Computed values

Calculations on the (21-31) face of Y3RuO6 (R-3) with r²SCAN (remark: may be polar) yield a surface energy σ of 1.29 J m-2.
Calculations on the (21-1) face of AlTeI (P21/c) with r²SCAN yield a surface energy σ of 0.12 J m-2.
With r²SCAN, we obtain for the (081) face of Nb5B6 (Cmmm) a surface energy σ of 3.14 J m-2.
Calculations on the (10-14) face of double perovskite La2MgGeO6 with r²SCAN yield a surface energy σ of 1.22 J m-2.
With r²SCAN, we obtain for the (10-11) surface of D019 WCo3 (P63/mmc) a surface energy σ of 3.15 J m-2.
With r²SCAN, we obtain for the (10-2) face of Tl2HfS3 (P21/m) a surface energy σ of 0.13 J m-2.
Calculations on the (110) surface of AsCl3 (P212121) with r2SCAN+rVV10 yield a surface energy σ of 0.13 J m-2.
With r²SCAN, we obtain for the (110) face of Zr5S2 (C2/c) a surface energy σ of 1.53 J m-2.
With r²SCAN, we obtain for the (20-1) face of RuGe2 (C2/m) a surface energy σ of 1.10 J m-2.
With r2SCAN+rVV10, we obtain for the (210) face of Zn2Sn2As3P (C2) a surface energy σ of 0.88 J m-2.
With r2SCAN+rVV10, we obtain for the (100) face of kesterite Ag2ZnSnTe4 (remark: perhaps lowered by a distortion) a surface energy σ of 0.53 J m-2.
Calculations on the (021) surface of Bi6Zn2Ru8O27 (C2) with r²SCAN yield a surface energy σ of 1.00 J m-2.
Calculations on the (100) face of A15 V3Ge with r²SCAN yield a surface energy σ of 2.28 J m-2.
With r²SCAN, we obtain for the (110) face of chalcopyrite CdGeP2 a surface energy σ of 0.72 J m-2.
Calculations on the (0001) face of CaMg2P2 (P-3m1) with r2SCAN+rVV10 yield a surface energy σ of 0.88 J m-2.
Calculations on the (103) surface of SrPd2Sb2 (P4/nmm) with r²SCAN yield a surface energy σ of 0.71 J m-2.
Calculations on the (111) face of B20 MnSi (P213) with r²SCAN yield a surface energy σ of 2.07 J m-2.
With r²SCAN, we obtain for the (010) face of YAl3N4 (Cm) a surface energy σ of 1.22 J m-2.
With r2SCAN+rVV10, we obtain for the (401) face of SeI3 (C2/m) a surface energy σ of 0.14 J m-2.
Calculations on the (110) face of Zn2SeS (P-4m2) with r²SCAN yield a surface energy σ of 0.66 J m-2.
With r²SCAN, we obtain for the (11-2) surface of Ni5Ir (C2/m) a surface energy σ of 2.11 J m-2.
Calculations on the (116) face of MgZr3Zn4 (I4/mmm) with r²SCAN yield a surface energy σ of 1.71 J m-2.
Calculations on the (105) face of B10F12 (I41/a) with r2SCAN+rVV10 yield a surface energy σ of 0.16 J m-2.
With r2SCAN+rVV10, we obtain for the (0001) face of 27R-SiC (R3m) (remark: may be polar) a surface energy σ of 4.52 J m-2. Experiment gives SiC (hexagonal, P63mc) a mean surface energy of 3 J/m².
With r2SCAN+rVV10, we obtain for the (101) surface of MgBe2Se3 (Cc) a surface energy σ of 0.61 J m-2.
Calculations on the (110) face of FeCo2 (P4/mmm) with r²SCAN yield a surface energy σ of 2.55 J m-2.
With r²SCAN, we obtain for the (103) face of Sm2Ru5Ga9 (I4/mmm) a surface energy σ of 1.55 J m-2.
With r²SCAN, we obtain for the (111) face of La3Ni4Ga4 (I-43m) a surface energy σ of 1.31 J m-2.
With r²SCAN, we obtain for the (10-10) face of Ti2InN MAX phase a surface energy σ of 1.49 J m-2.
Calculations on the (010) face of RbCu2S3 (Cmcm) with r²SCAN yield a surface energy σ of 0.25 J m-2.
With GGA-PBEsol, we obtain for the (11-20) surface of Hf5CuSn3 (P63/mcm) a surface energy σ of 1.82 J m-2.
With r²SCAN, we obtain for the (201) face of Cd2Ge2As3P (C2) a surface energy σ of 0.65 J m-2.